Calculated properties

At the BEEF-vdW level, the (100) surface of La3Cu (Pnma) (3.5 Å film) (remark: doubtful: it includes the strain energy of another functional's geometry) shows a surface energy of 0.99 J/m2.

At the MACE-MPA-0 (machine-learned potential) level, the (001) face of NiPt6Mn2 (Fmmm, #69) (slab thickness = 5.8 Å) (remark: not the ground state) shows a surface energy of 1.90 J/m2.

According to r2SCAN+SOC, the (010) face of PdNb3 (Cmmm, #65) (slab thickness = 6.6 Å) has a surface energy of 2.29 J/m2.

According to HSE06, the (001) face of CaCs4F5 (I4/m, #87) (slab thickness = 4.5 Å) (remark: doubtful: it includes the strain energy of another functional's geometry) has a surface energy of 0.15 J/m2.

According to rev-vdW-DF2, the (100) face of Ir4YGe6 (I-42m, #121) (slab thickness = 9.9 Å) (remark: doubtful: it includes the strain energy of another functional's geometry) has a surface energy of 1.91 J/m2.

According to PET-MAD-S 1.6 (machine-learned potential), the (010) surface of Ca3YZr2N6 (C2/m) (15.1 Å film) has a surface energy of 2.19 J/m2.

At the HSE06 level, the (001) surface of NaRuBi2O6 (P21/c) (8.0 Å film) (remark: not the ground state) shows a surface energy of 0.61 J/m2.

At the rev-vdW-DF2 level, the (001) surface of SrPb2F6 (Immm) (18.6 Å film) (remark: doubtful: it includes the strain energy of another functional's geometry) shows a surface energy of 0.38 J/m2.

According to PBEsol+D3(BJ), the (100) surface of Sr2As (I4/mmm) (11.9 Å film) (remark: doubtful: it includes the strain energy of another functional's geometry) has a surface energy of 0.75 J/m2.

According to mBEEF, the (11-20) face of Ag2Ba (P6/mmm, #191) (slab thickness = 14.4 Å) (remark: doubtful: it includes the strain energy of another functional's geometry) has a surface energy of 0.55 J/m2.

At the HSE12s level, the (110) face of Al4Fe5W (P4/mmm, #123) (slab thickness = 8.1 Å) (remark: doubtful: it includes the strain energy of another functional's geometry) shows a surface energy of 1.61 J/m2.

According to r2SCAN+D3(BJ)-ATM, the (110) face of AlCu2Y3 (P4/mmm, #123) (slab thickness = 4.9 Å) has a surface energy of 1.29 J/m2.

At the r²SCAN level, the (110) face of GaFe5Ti4 (P4/mmm, #123) (slab thickness = 6.2 Å) (remark: doubtful) shows a surface energy of 2.10 J/m2.

According to optB88-vdW, the (101) face of ZnPt4Sc5 (P4/mmm, #123) (slab thickness = 13.0 Å) (remark: doubtful: it includes the strain energy of another functional's geometry) has a surface energy of 2.05 J/m2.

According to SevenNet-0 (machine-learned potential), the (100) face of Al4CuNiRu2 (I4mm, #107) (slab thickness = 8.0 Å) has a surface energy of 1.54 J/m2.

According to PBEsol, the (100) face of LiNa2PSe4 (I-4, #82) (slab thickness = 3.6 Å) has a surface energy of 0.28 J/m2.

At the HSE06 level, the (001) face of ZrCu4S4 (I-42m, #121) (slab thickness = 10.7 Å) shows a surface energy of 0.19 J/m2.

According to PBEsol, the (101) surface of TiNb4Ge3 (I4/mcm) (9.0 Å film) has a surface energy of 2.09 J/m2.

According to HSE06, the (100) face of Zn2Hg2CdTe5 (C2, #5) (slab thickness = 5.0 Å) has a surface energy of 0.27 J/m2.

According to PBEsol, the (010) surface of Sr2LuBiO6 (P21/c) (8.9 Å film) has a surface energy of 1.20 J/m2.

At the HISS level, the (001) face of CuAg (P4/nmm, #129) (slab thickness = 14.0 Å) (remark: doubtful: it includes the strain energy of another functional's geometry) shows a surface energy of 0.88 J/m2.

According to MEAM (force field), the (100) face of Pt5Ti (Cmmm, #65) (slab thickness = 9.7 Å) has a surface energy of 2.64 J/m2.

At the HSE06 level, the (101) surface of Ti4NbGa3 (I4/mcm) (11.2 Å film) (remark: doubtful: it includes the strain energy of another functional's geometry) shows a surface energy of 1.96 J/m2.

At the r²SCAN level, the (100) surface of ZrCoSi (P4/nmm) (16.7 Å film) shows a surface energy of 2.44 J/m2.